Calculated properties

| Crystal | Symmetry | Theory | Result |
|---|---|---|---|
| titanium palladium germanide Ti6PdGe | Pm-3 | r²SCAN | main component Vzz of the EFG tensor at Ti -3.58 ×10²¹ V/m²; asymmetry parameter of the electric field gradient at Ti 0.69; magnitude of e²qQ/h at the Ti site 21.4 MHz; highest nuclear quadrupole resonance frequency of titanium 4.35 MHz; main component Vzz of the EFG tensor at Pd 0.00 ×10²¹ V/m²; main component Vzz of the EFG tensor at Ge 0.00 ×10²¹ V/m² |
| MnOAt2 | C2/m | r²SCAN+U+rVV10 | main component Vzz of the EFG tensor at Mn -14.4 ×10²¹ V/m²; asymmetry parameter of the electric field gradient at Mn 0.16; magnitude of e²qQ/h at the Mn site 115 MHz; highest nuclear quadrupole resonance frequency of manganese 34.4 MHz; main component Vzz of the EFG tensor at O -7.15 ×10²¹ V/m²; asymmetry parameter of the electric field gradient at O 0.36 |